PbRhCl6 in R-3m / SevenNet-l3i5 (machine-learned potential) (remark: doubtful: it relaxed to a cell whose proportions differ from the given one's by over 8%) / elastic constant C11 16.01 GPa / elastic constant C12 8.78 GPa / elastic constant C13 12.53 GPa / elastic constant C33 57.07 GPa / elastic constant C44 7.41 GPa